Computed values

We ran r²SCAN+rVV10 on Cs2BaPaSe4 (#10) and found that its maximum spin moment within an atomic sphere is 0.98 μB.